DFT results

Within r2SCAN, BaP3Pd5 [Cmcm, #63] is found to have an average Bader volume of Ba of 24.7 Å³, an average Bader volume of Pd of 16.7 Å³ and an average Bader volume of P of 16.4 Å³.
Within r2SCAN+rVV10, Br6ClRb [P1, #1] is found to have an average Bader volume of Rb of 28.9 Å³, an average Bader volume of Br of 35.8 Å³ and an average Bader volume of Cl of 31.0 Å³.
Al3Ni5 [Pbam, #55] was studied in r2SCAN, where its average Bader volume of Ni equals 14.9 Å³ and its average Bader volume of Al equals 5.4 Å³.
AlAu3Ca4 [Pmm2, #25] was studied in r2SCAN, where its average Bader volume of Ca equals 15.4 Å³, its average Bader volume of Au equals 38.3 Å³ and its average Bader volume of Al equals 30.6 Å³.